First-principles data

| formula | symmetry | theory | spectral reflectance R(λ) at 450 nm [%] | spectral reflectance R(λ) at 550 nm [%] | spectral reflectance R(λ) at 633 nm [%] | spectral reflectance R(λ) at 650 nm [%] |
|---|---|---|---|---|---|---|
| BaIrO$_3$ | P6$_3$mc | r2SCAN meta-GGA | 16 | 11 | 11 | 15 |
| Zr$_3$Cu$_4$Al$_2$ | C2/m | r2SCAN meta-GGA | 45 | 47 | 53 | 53 |
| Ca$_3$Pt$_7$Si$_2$ | R$\bar{3}$m | r2SCAN meta-GGA | 51 | 58 | 60 | 61 |
| Y2ScAgC | P4/mmm | r2SCAN meta-GGA | 42 | 40 | 39 | 40 |